Simulation summary

According to GGA-PBEsol, rhombohedral LuNa3Cl6 (R3, #146) has a conduction-band effective mass of 0.40 mₑ.